Simulation summary

K<sub>2</sub>GeBr<sub>4</sub> (space group C2/m, monoclinic) was studied in rev-vdW-DF2 (remark: doubtful), where its electron effective mass equals 0.55 mₑ.
Within DFT-HSE06, K<sub>3</sub>AlP<sub>2</sub> (space group Ibam, orthorhombic) is found to have an electron effective mass of 0.24 mₑ.
Within DFT-r2SCAN, TlZnF<sub>3</sub> (space group Pm-3m, cubic) is found to have an electron effective mass of 0.52 mₑ.
Within DFT-r2SCAN, sodium zinc antimonide (NaZnSb) (space group P-6m2, hexagonal) is found to have an electron effective mass of 0.37 mₑ.